DFT results

Q: What does r²SCAN on r²SCAN+rVV10 geometries give for reacted F2 (split into 2 × F (on Pt)) on pristine Pt(111) (surface coverage 0.94 nm⁻²) (remark: other products may be lower)?
A: The surface work function in the presence of the adsorbate is 6.55 eV.